When orthorhombic FeCuPb2Sr2O6 [Pmc21, orthorhombic] is calculated with r²SCAN+U, the heat of formation is -1.94 eV/atom.
When KNaFeO3 [C2/c] is calculated with r²SCAN+U, the largest on-site spin moment (sphere-integrated) is 3.10 μB.
When cubic Fe2MnCr [F-43m, cubic] is calculated with r2SCAN, the N(EF) is 0.38 per eV per atom.
We ran r2SCAN on NaNd(SO4)2·H2O [P3121] (remark: 4f levels left out) and found that its band gap pressure coefficient is 77.3 meV/GPa, its calculated bandgap volume deformation potential αV is -4.48 eV, its calculated V(∂Eg^dir/∂V) is -4.48 eV and its bulk modulus (K) is 57.9 GPa.